compound & functional & remark & result & experimental value \\
\hline
P-421m BaSe3(001) on I-42m Cu2ZnGeS4(001) & r2SCAN+rVV10 with HSE06 band edges & - & barrier height for holes going from BaSe$_3$ to Cu$_2$ZnGeS$_4$ -0.972 eV; barrier height for electrons going from Cu$_2$ZnGeS$_4$ to BaSe$_3$ -0.776 eV & - \\
Pnnm PtO2(100) on Fd-3m Si(110), fit 2 & r2SCAN+rVV10 with HSE06 band edges & - & barrier height for holes going from PtO$_2$ to Si -0.768 eV; barrier height for electrons going from Si to PtO$_2$ 0.230 eV & - \\
rhombohedral TiNb$_3$O$_6$(11$\bar{2}$0) on top of trigonal La$_2$O$_3$(0001) & r2SCAN+rVV10 with HSE06 band edges & - & barrier height for holes going from TiNb$_3$O$_6$ to La$_2$O$_3$ 2.43 eV; barrier height for electrons going from La$_2$O$_3$ to TiNb$_3$O$_6$ -1.50 eV & - \\
rock-salt NiO(100) on top of orthorhombic LaYO$_3$(100) & r2SCAN+rVV10 with HSE06 band edges & - & barrier height for holes going from NiO to LaYO$_3$ 0.883 eV; barrier height for electrons going from LaYO$_3$ to NiO -0.845 eV & - \\
tetragonal CuInS$_2$(101) on top of cubic Si(100), fit 4 & r2SCAN+rVV10 with HSE06 band edges & - & barrier height for holes going from CuInS$_2$ to Si -0.140 eV; barrier height for electrons going from Si to CuInS$_2$ -0.0671 eV & the interface of Si with CuInS2: valence band offset = 0.08 eV (in size, core-level XPS) \\
rhombohedral Sb$_2$Te$_3$(0001) on top of cubic GaP(111)B, fit 2 & r2SCAN+rVV10 with HSE06 band edges & - & barrier height for holes going from Sb$_2$Te$_3$ to GaP 0.883 eV; barrier height for electrons going from GaP to Sb$_2$Te$_3$ -1.12 eV & - \\
cubic ZnSe(110) on top of tetragonal AgGaSe$_2$(101) & r2SCAN+rVV10 with HSE06 band edges & - & barrier height for holes going from ZnSe to AgGaSe$_2$ -0.318 eV; barrier height for electrons going from AgGaSe$_2$ to ZnSe 0.635 eV & - \\
cubic PbTe(111) on top of rhombohedral TlSbTe$_2$(0001), fit 2 & r2SCAN+rVV10 with HSE06 band edges & - & barrier height for holes going from PbTe to TlSbTe$_2$ -0.246 eV; barrier height for electrons going from TlSbTe$_2$ to PbTe 0.0286 eV & - \\
cubic SrO(100) on top of orthorhombic Bi$_2$SiO$_5$(110) & r2SCAN+rVV10 with HSE06 band edges & - & barrier height for holes going from SrO to Bi$_2$SiO$_5$ 0.327 eV; barrier height for electrons going from Bi$_2$SiO$_5$ to SrO 1.36 eV & - \\
Fm-3m PbSe(100) on Cm B4C(010) & r2SCAN+rVV10 with HSE06 band edges & - & barrier height for holes going from PbSe to B$_4$C 1.47 eV; barrier height for electrons going from B$_4$C to PbSe -2.00 eV & - \\
tetragonal NiF$_2$(100) on top of tetragonal ZnF$_2$(100) & r2SCAN+rVV10 with HSE06 band edges & - & barrier height for holes going from NiF$_2$ to ZnF$_2$ 1.28 eV; barrier height for electrons going from ZnF$_2$ to NiF$_2$ 1.11 eV & - \\
hexagonal TlInS$_2$(0001) on top of cubic Ge(100) & r2SCAN+rVV10 with HSE06 band edges & - & barrier height for holes going from TlInS$_2$ to Ge -0.737 eV; barrier height for electrons going from Ge to TlInS$_2$ -0.624 eV & - \\
Fd-3m ZnRh2O4(100) on Fm-3m AgBr(100) & r2SCAN+rVV10 with HSE06 band edges & - & barrier height for holes going from ZnRh$_2$O$_4$ to AgBr -0.949 eV; barrier height for electrons going from AgBr to ZnRh$_2$O$_4$ 0.0406 eV & - \\
orthorhombic MgGeN$_2$(010) on top of orthorhombic NdRhO$_3$(100) & r2SCAN+rVV10 with HSE06 band edges & 4f levels left out & barrier height for holes going from MgGeN$_2$ to NdRhO$_3$ -0.409 eV; barrier height for electrons going from NdRhO$_3$ to MgGeN$_2$ 1.49 eV & - \\
cubic BAs(110) on top of cubic MgAl$_2$O$_4$(110) & r2SCAN+rVV10 with HSE06 band edges & - & barrier height for holes going from BAs to MgAl$_2$O$_4$ 4.29 eV; barrier height for electrons going from MgAl$_2$O$_4$ to BAs -1.23 eV & - \\
monoclinic AlGa$_3$N$_4$(010) [wurtzite (11-20)] on top of orthorhombic Gd$_3$GaO$_6$(110) & r2SCAN+rVV10 with HSE06 band edges & 4f levels left out & barrier height for holes going from AlGa$_3$N$_4$ to Gd$_3$GaO$_6$ 1.03 eV; barrier height for electrons going from Gd$_3$GaO$_6$ to AlGa$_3$N$_4$ -0.561 eV & - \\
I41/a SrMoO4(001) on Fm-3m Rb2S(110) & r2SCAN+rVV10 with HSE06 band edges & - & barrier height for holes going from SrMoO$_4$ to Rb$_2$S -2.91 eV; barrier height for electrons going from Rb$_2$S to SrMoO$_4$ -0.691 eV & - \\
stannite Ag$_2$ZnSnS$_4$(001) on top of cubic AlP(100) & r2SCAN+rVV10 with HSE06 band edges & - & barrier height for holes going from Ag$_2$ZnSnS$_4$ to AlP -0.833 eV; barrier height for electrons going from AlP to Ag$_2$ZnSnS$_4$ -1.77 eV & - \\
tetragonal AlInAs$_2$(001) [zincblende (100)] on top of hexagonal YCuO$_2$(11$\bar{2}$2), fit 3 & r2SCAN+rVV10 with HSE06 band edges & - & barrier height for holes going from AlInAs$_2$ to YCuO$_2$ 1.60 eV; barrier height for electrons going from YCuO$_2$ to AlInAs$_2$ -0.934 eV & - \\
rhombohedral Sb$_2$Te$_3$(0001) on top of cubic InP(111)A, fit 2 & r2SCAN+rVV10 with HSE06 band edges & - & barrier height for holes going from Sb$_2$Te$_3$ to InP -0.225 eV; barrier height for electrons going from InP to Sb$_2$Te$_3$ -1.40 eV & - \\
tetragonal Ba$_2$PbO$_4$(110) on top of TiO$_2$(110) [P4$_2$/mnm] & r2SCAN+rVV10 with HSE06 band edges & - & barrier height for holes going from Ba$_2$PbO$_4$ to TiO$_2$ 0.191 eV; barrier height for electrons going from TiO$_2$ to Ba$_2$PbO$_4$ -0.774 eV & - \\
hexagonal WS$_2$(0001) on top of cubic GaAs(111)B, fit 2 & r2SCAN+rVV10 with HSE06 band edges & - & barrier height for holes going from WS$_2$ to GaAs -0.767 eV; barrier height for electrons going from GaAs to WS$_2$ -0.569 eV & - \\
cubic GaN(110) on top of trigonal Si$_3$N$_4$(10$\bar{1}$0) & r2SCAN+rVV10 with HSE06 band edges & - & barrier height for holes going from GaN to Si$_3$N$_4$ 0.426 eV; barrier height for electrons going from Si$_3$N$_4$ to GaN -2.71 eV & the interface of GaN with Si3N4 (amorphous): conduction band offset = 2.3 eV (Si3N4's edge is the higher, approximate, nominal SiN, LPCVD film); the interface of Si3N4 with GaN: valence band offset = 0.5 eV (Si3N4's edge is the higher) \\
rock-salt MgO(100) on top of trigonal CaMg$_2$Sb$_2$(10$\bar{1}$1) & r2SCAN+rVV10 with HSE06 band edges & - & barrier height for holes going from MgO to CaMg$_2$Sb$_2$ -2.92 eV; barrier height for electrons going from CaMg$_2$Sb$_2$ to MgO 2.60 eV & - \\
orthorhombic InS(010) on top of cubic Ge(111) & r2SCAN+rVV10 with HSE06 band edges & - & barrier height for holes going from InS to Ge -0.684 eV; barrier height for electrons going from Ge to InS 0.533 eV & - \\
orthorhombic Ag$_3$AsS$_4$(010) on top of tetragonal CuGaSe$_2$(101) & r2SCAN+rVV10 with HSE06 band edges & - & barrier height for holes going from Ag$_3$AsS$_4$ to CuGaSe$_2$ -0.612 eV; barrier height for electrons going from CuGaSe$_2$ to Ag$_3$AsS$_4$ -0.387 eV & - \\
monoclinic Nb$_2$O$_5$(001) on top of hexagonal BaAgSb(10$\bar{1}$2) & r2SCAN+rVV10 with HSE06 band edges & - & barrier height for holes going from Nb$_2$O$_5$ to BaAgSb -4.28 eV; barrier height for electrons going from BaAgSb to Nb$_2$O$_5$ -0.529 eV & - \\
PbFCl-type BaHBr(001) on top of PbFCl-type BaHCl(001) & r2SCAN+rVV10 with HSE06 band edges & - & barrier height for holes going from BaHBr to BaHCl 0.506 eV; barrier height for electrons going from BaHCl to BaHBr 0.152 eV & - \\
trigonal MgI$_2$(0001) on top of tetragonal La$_2$O$_2$Te(101) & r2SCAN+rVV10 with HSE06 band edges & - & barrier height for holes going from MgI$_2$ to La$_2$O$_2$Te -3.46 eV; barrier height for electrons going from La$_2$O$_2$Te to MgI$_2$ -1.94 eV & - \\
orthorhombic MoO$_3$(100) on top of cubic SrS(100) & r2SCAN+rVV10 with HSE06 band edges & - & barrier height for holes going from MoO$_3$ to SrS -2.33 eV; barrier height for electrons going from SrS to MoO$_3$ -2.54 eV & - \\
R-3m RbTmS2(10-11) on Fm-3m PrN(100) & r2SCAN+rVV10 with HSE06 band edges & 4f levels left out & barrier height for holes going from RbTmS$_2$ to PrN -2.31 eV; barrier height for electrons going from PrN to RbTmS$_2$ 0.453 eV & - \\
Fm-3m RbBr(100) on P2/c ZnWO4(110), fit 2 & r2SCAN+rVV10 with HSE06 band edges & - & barrier height for holes going from RbBr to ZnWO$_4$ 0.519 eV; barrier height for electrons going from ZnWO$_4$ to RbBr 1.53 eV & - \\